DFT results

r2SCAN predicts that CsKSnF6 in P312 has a theoretical least direct gap with spin-orbit coupling of 6.49 eV.